Simulation summary

NbWSSe3 (P3m1) (+2% biaxial strain in the (0001) plane, other dimensions held) was studied in r2SCAN+D3(BJ), where its average nearest-neighbor distance equals 2.536 Å, its shortest Nb nearest-neighbour distance equals 2.473 Å and its largest Nb–ligand distance in the first coordination shell equals 2.605 Å.
Within LDA, a sheet of Bi2Te2Se (-0.75% biaxial strain in its plane) is found to have an average nearest-neighbor distance of 3.003 Å, a thickness between the outermost atoms of 7.217 Å, a shortest Se nearest-neighbour distance of 3.038 Å and a largest Se–ligand distance in the first coordination shell of 3.038 Å.
Within PBE, Pt2CuAl6 (I4/mmm, No. 139) (under biaxial strain of +1.5% in the (001) plane, other dimensions fixed) is found to have an average nearest-neighbor distance of 2.570 Å, a shortest Cu nearest-neighbour distance of 2.554 Å and a largest Cu–ligand distance in the first coordination shell of 2.554 Å.
Within PBE, In4Al4As7Sb (Pm, No. 6) (under biaxial strain of +1% in the (001) plane, other dimensions fixed) is found to have an average nearest-neighbor distance of 2.564 Å, a shortest In nearest-neighbour distance of 2.657 Å and a largest In–ligand distance in the first coordination shell of 2.832 Å.